Calculated properties

We ran r²SCAN+rVV10 on an In atom (bonded to 2 C, and to F of the surface) of intact adsorbed InMe3 on fluorinated m-HfO2(-111) slab with 18.3 F atoms per nm² of surface (adsorbed at an areal density of 0.76/nm²) (remark: the surface is metastable, as it has a lower form; partly dissociated, with a bond stretched by over 18%; at best metastable, as a reacted form is lower; a bond of the surface opens) and found that its bond length In-C is 2.12 Å, its bond length In-F (to the surface) is 2.27 Å and its height above the adsorbate-free surface's top heavy atom is 1.9 Å.